ωB97M-V without VV10//ωB97X-D3(BJ) run on gaseous WO2(OH)2, name: dihydroxodioxotungsten finished: dipole moment μ = 2.96 D